DFT results

Crystal, Space group, Method, Formation enthalpy [eV/atom], measured
Mo₂AlC MAX phase, P6₃/mmc, PBEsol, -0.21, -
ordered Ga₀.₂₅Al₀.₇₅Sb, P4̄3m, r2SCAN+rVV10, -0.22, -
MgZn₂S₃, Cmc2₁, HSE06+D3, -1.17, -
CaSiO₃, C2/c, r2SCAN, -3.23, "CaSiO3 (amorphous): formation enthalpy -377.9 kcal/mol (291 K, glass)"